With PET-OMat-S (machine-learned potential), we obtain for La2Ni4InPb (space group No. 25) (1/1 superlattice) a shear modulus (Hill average) of 25.34 GPa, a Young's modulus (Hill average) of 68.16 GPa, a highest zone-centre vibration of the computed cell of 231.1 cm⁻¹, a Poisson's ratio (Hill average) of 0.345, a longitudinal speed of sound in a polycrystal of 3.512 km/s and a transverse speed of sound in a polycrystal of 1.708 km/s.
Calculations on TiAlB4 (space group No. 191) (1/1 superlattice) with PET-MAD-S 1.6 (machine-learned potential) yield a shear modulus (Hill average) of 111.2 GPa, a Young's modulus (Hill average) of 280.9 GPa, an elastic constant C11 of 506.4 GPa, an elastic constant C12 of 43.43 GPa, an elastic constant C13 of 81.98 GPa and an elastic constant C33 of 361.3 GPa.
With MACE-MPA-0 (machine-learned potential), we obtain for ordered InAs0.5P0.5 (space group No. 123) (3/3 superlattice) a shear modulus (Hill average) of 30.66 GPa, a Young's modulus (Hill average) of 80.34 GPa, a Poisson's ratio (Hill average) of 0.310, a longitudinal speed of sound in a polycrystal of 4.222 km/s, a transverse speed of sound in a polycrystal of 2.214 km/s and an elastic Debye temperature of 262.0 K.
Calculations on NbNiPt (space group No. 59) (2/2 superlattice) with SevenNet-0 (machine-learned potential) yield a shear modulus (Hill average) of 52.12 GPa, a Young's modulus (Hill average) of 144.9 GPa, a Poisson's ratio (Hill average) of 0.391, a longitudinal speed of sound in a polycrystal of 4.708 km/s, a transverse speed of sound in a polycrystal of 1.995 km/s and an elastic Debye temperature of 274.4 K.
Calculations on Zr2Ti2Ag (space group Cmmm) (1 + 1 superlattice) with EAM (force field) yield a shear modulus (Hill average) of 28.81 GPa, a Young's modulus (Hill average) of 79.08 GPa, a Poisson's ratio (Hill average) of 0.373, a longitudinal speed of sound in a polycrystal of 4.681 km/s, a transverse speed of sound in a polycrystal of 2.109 km/s and an elastic Debye temperature of 261.8 K.
With vdW-DF3-opt2, we obtain for sphalerite-type cadmium selenide a shear modulus (Hill average) of 13.99 GPa, a Young's modulus (Hill average) of 38.31 GPa, an elastic constant C11 of 59.01 GPa, an elastic constant C12 of 43.36 GPa, an elastic constant C44 of 20.64 GPa and a Poisson's ratio (Hill average) of 0.369. Experimentally, CdSe (F-43m) has a Young's modulus of 53 GPa (film, on GaSb (211)B substrate, nanoindentation). Experimentally, CdSe (P63mc) has a shear modulus of 15.3 GPa and a Poisson's ratio of 0.37.
Calculations on Sc2SeSF2 (space group No. 99) (1/1 superlattice) with PET-MAD-S 1.6 (machine-learned potential) yield a shear modulus (Hill average) of 52.28 GPa, a Young's modulus (Hill average) of 135.0 GPa, a highest zone-centre vibration of the computed cell of 374.0 cm⁻¹, a Poisson's ratio (Hill average) of 0.291, a longitudinal speed of sound in a polycrystal of 6.245 km/s and a transverse speed of sound in a polycrystal of 3.388 km/s.
With PET-MAD-S 1.6 (machine-learned potential), we obtain for HfSb2 (hafnium diantimonide) (space group No. 129) a shear modulus (Hill average) of 40.41 GPa, a Young's modulus (Hill average) of 105.4 GPa, an elastic constant C11 of 126.8 GPa, an elastic constant C12 of 90.30 GPa, an elastic constant C13 of 50.72 GPa and an elastic constant C33 of 172.8 GPa.
With SevenNet-l3i5 (machine-learned potential), we obtain for Li2Au2Ni (space group P4/mmm) (1 + 1 superlattice) a shear modulus (Hill average) of 21.87 GPa, a Young's modulus (Hill average) of 59.25 GPa, a Poisson's ratio (Hill average) of 0.355, a longitudinal speed of sound in a polycrystal of 3.020 km/s, a transverse speed of sound in a polycrystal of 1.433 km/s and an elastic Debye temperature of 196.6 K.
With PET-OMat-S (machine-learned potential), we obtain for AgCu2InBi2 (space group No. 115) a shear modulus (Hill average) of 17.44 GPa, a Young's modulus (Hill average) of 47.62 GPa, an elastic constant C11 of 80.33 GPa, an elastic constant C12 of 50.47 GPa, an elastic constant C13 of 45.35 GPa and an elastic constant C33 of 85.72 GPa.
Calculations on ordered AlAs0.5P0.5 (space group No. 164) (2/2 superlattice) with GFN1-xTB (tight binding) yield a shear modulus (Hill average) of 25.48 GPa, a Young's modulus (Hill average) of 69.42 GPa, a Poisson's ratio (Hill average) of 0.362, a longitudinal speed of sound in a polycrystal of 5.501 km/s, a transverse speed of sound in a polycrystal of 2.558 km/s and an elastic Debye temperature of 333.3 K.
With MACE-MPA-0 (machine-learned potential), we obtain for Sc3TiNiPt (space group No. 51) (2/2 superlattice) a shear modulus (Hill average) of 35.83 GPa, a Young's modulus (Hill average) of 95.65 GPa, a Poisson's ratio (Hill average) of 0.335, a longitudinal speed of sound in a polycrystal of 4.635 km/s, a transverse speed of sound in a polycrystal of 2.309 km/s and an elastic Debye temperature of 294.4 K.
Calculations on ZrNbMo2SiGe (space group No. 4) (2/2 superlattice) with PET-MAD-S 1.6 (machine-learned potential) yield a shear modulus (Hill average) of 95.41 GPa, a Young's modulus (Hill average) of 240.2 GPa, a Poisson's ratio (Hill average) of 0.259, a longitudinal speed of sound in a polycrystal of 6.058 km/s, a transverse speed of sound in a polycrystal of 3.456 km/s and an elastic Debye temperature of 449.0 K.
Calculations on Ti2Pt (space group No. 139) with PET-OMat-S (machine-learned potential) yield a shear modulus (Hill average) of 59.73 GPa, a Young's modulus (Hill average) of 158.4 GPa, an elastic constant C11 of 210.5 GPa, an elastic constant C12 of 153.7 GPa, an elastic constant C13 of 110.0 GPa and an elastic constant C33 of 204.0 GPa.
With SevenNet-0 (machine-learned potential), we obtain for WPt (space group No. 51) a shear modulus (Hill average) of 49.03 GPa, a Young's modulus (Hill average) of 139.9 GPa, a Poisson's ratio (Hill average) of 0.427, a longitudinal speed of sound in a polycrystal of 4.375 km/s, a transverse speed of sound in a polycrystal of 1.560 km/s and an elastic Debye temperature of 211.2 K.
Calculations on V5Cr (space group No. 65) with MACE-MPA-0 (machine-learned potential) yield a shear modulus (Hill average) of 50.07 GPa, a Young's modulus (Hill average) of 139.1 GPa, a Poisson's ratio (Hill average) of 0.389, a longitudinal speed of sound in a polycrystal of 6.467 km/s, a transverse speed of sound in a polycrystal of 2.761 km/s and an elastic Debye temperature of 395.9 K.